Simulation summary

Cd2Be3Te5 (No. 119) by PBEsol => CBM effective mass 0.22 mₑ